First-principles data

Ti<sub>2</sub>SnN (No. 194), As substitutional on Sn, 1 in 8 / r2SCAN+SOC (remark: doubtful) / ΔE<sub>sub</sub> -0.31 eV